scalar-relativistic LDA gives the isolated neutral Tc–Ba diatomic system (lowest electronic state found, relative to the separated-atom limit) (remark: not checked against measurements) an interaction energy (0.35 Å apart) of 8901.4 eV, an interaction energy (0.4 Å apart) of 6139.6 eV, an interaction energy (0.45 Å apart) of 4426.2 eV, an interaction energy (0.5 Å apart) of 3277.9 eV, an interaction energy (0.6 Å apart) of 1857.3 eV and an interaction energy (0.7 Å apart) of 1070.3 eV.